Computed values

[BEEF-vdW] strontium tellurite (SrTeO3) in P1: calculated E_g (direct) = 3.80 eV